Simulation summary

* tetragonal cadmium monoxide (CdO) (space group P4<sub>2</sub>/mnm): PBE+D4 lowest optical phonon frequency at Γ (imaginary shown as negative) 24.84 cm^-1